With rev-vdW-DF2//r2SCAN+rVV10, we obtain for C2H4 adsorbed on Si(100)-(2×1), with one F on each dimer atom (coverage 0.85 per nm², intact) (remark: not checked against measurements; at best metastable, as a reacted form is lower in r2SCAN+rVV10) an adsorption energy, defined as E(adsorbate/surface) − E(surface) − E(free adsorbate) of -0.18 eV.
With RPBE-D3//r2SCAN+rVV10, we obtain for CHF3 adsorbed on low-cristobalite SiO2(101) with a surface F density of 4.9 nm⁻² (associative (non-dissociative) adsorption at 0.61 nm⁻²) (remark: not checked against measurements) an adsorption energy, defined as E(adsorbate/surface) − E(surface) − E(free adsorbate) of -0.17 eV.